rev-vdW-DF2 gives the band of the torsion of OH bonded to Si (mixed with the wag of NH2 bonded to N and Ru; one mode per cell) at the reacting site after the step O-Ru(EtCp)* + N2H4 → O-Ru(NHNH2)* + EtCpH (earlier: Ru(EtCp)(dmpd) binds at O-H and loses dmpd as Hdmpd; dmpd = 2,4-dimethylpentadienyl) on α-cristobalite SiO2(101) surface with 4.9 single silanol groups per nm² (cell covering 1.6 square nanometres) (remark: not checked against measurements; the product may have lower forms) an integrated IR absorption intensity per cell, polarised along the surface normal of 5.5 km/mol. PBEsol gives the band of the umbrella of CH3 bonded to Si (2 modes per cell) at the reacting site after the step SiMe3(NMe2) → SiMe3* + NMe2* on pristine β-Si3N4(0001) (cell covering 1.5 square nanometres) (remark: not checked against measurements; the product may have lower forms; rough, from few k-points) an IR intensity per cell summed over both in-plane directions of 25 km/mol.